- YSc3GaN5 in R3m: HSEsol calculated smallest valence-to-conduction band gap at the same k-point 2.272 eV